DFT results

The (11-20) surface of GdZnPO [R-3m] (9.7 Å film) was studied in PBEsol, where its magnetic moment equals 1.75 μB per atom.